Calculated properties

- InGaAs2 (space group Aem2): r2SCAN energy relative to the ordered Pmn21 structure -3.455 meV per atom
- monoclinic TiVO4 (space group C2/c, #15): revPBE (remark: doubtful: it includes the strain energy of another functional's geometry) energy relative to the ordered Pmn21 structure 2.869 meV per atom
- monoclinic ordered Ga0.5Al0.5As (space group Cm, #8), ordered, space group Cm: PBEsol (remark: doubtful: it includes the strain energy of another functional's geometry) energy relative to the ordered Pmn21 structure 0.049 meV per atom